TaPd₈ (I4/mmm, No. 139)
functional: DFT (r2SCAN)
formation energy: -0.33 eV/atom

BaScIO6 (P312)
functional: DFT (r2SCAN)
calculated least direct gap with spin-orbit coupling: 3.18 eV

Cr₃Co₃B₈ (Pmm2, No. 25)
functional: DFT (r2SCAN)
volume: 7.6 Å³/atom

Ni₄Pt₅Ag (P4/mmm, No. 123)
functional: DFT (r2SCAN)
states at the Fermi level per eV per atom of its element (Ni 3d): 1.18
states at the Fermi level per eV per atom of its element (Pt 5d): 0.52
states at the Fermi level per eV per atom of its element (Ag 4d): 0.093

NH₄Zn(NH₃)PO₄ (P2₁/c, No. 14)
functional: r2SCAN+rVV10
mean Bader charge (Zn): 1.34 e
mean Bader charge (P): 3.86 e
mean Bader charge (O): -1.53 e
mean Bader charge (N): -1.23 e
mean Bader charge (H): 0.48 e

W₄SiB (P4/mcc, No. 124)
functional: DFT (r2SCAN)
formation energy: -0.18 eV/atom

InAl₂CrS₆ (C2/c, No. 15)
functional: DFT (r2SCAN)
mean Bader charge (In): 1.50 e
mean Bader charge (Al): 2.35 e
mean Bader charge (Cr): 1.45 e
mean Bader charge (S): -1.28 e

Cs₂CrF₆ (Fm3̄m, No. 225)
functional: r2SCAN+U
electron density of states mass: 19 m_e
effective density of conduction states at 300 K: 2.1e+21 per cm³
distance to the next conduction band of its spin: 2.83 eV
distance to the conduction bottom of the other spin: 1.49 eV
hole mass: 26 m_e
hole density of states mass: 15 m_e

ScMnFe (Imma, No. 74)
functional: DFT (r2SCAN)
resistivity times mean free path along worst axis: 20.7 ×10⁻¹⁶ Ω m²

ZrCuIn (P6̄2m, No. 189)
functional: DFT (r2SCAN)
quadrupole coupling size (In): 105 MHz
highest NQR line (In): 16.2 MHz

Pt₂ZrAl (P6₃/mmc, No. 194)
functional: DFT (r2SCAN)
bulk modulus: 192 GPa

LiIn2Br3 (Pnma)
functional: r2SCAN+rVV10
energy above hull: 51 meV/atom
cohesive energy: 2.92 eV/atom
density: 4.36 g/cm³

La₂Pt (Pnma, No. 62)
functional: DFT (r2SCAN)
permittivity at 633 nm (ε1): -7.7
permittivity at 633 nm (ε2): 19

K₂PuI₄Br₂ (C2/m, No. 12)
functional: r2SCAN+U
sizes of spin moments (with spin-orbit coupling, Pu): 3.97 μB

PtIn₆Ge₂O₉ (Fm3̄m, No. 225)
functional: hybrid DFT (HSE06)
calculated least direct gap: 2.64 eV
calculated band gap with spin-orbit coupling: 2.48 eV
calculated least direct gap with spin-orbit coupling: 2.57 eV

C₄H₄Mo₂N₂O₆ (Pbca, No. 61)
functional: r2SCAN+rVV10
calculated band gap: 1.29 eV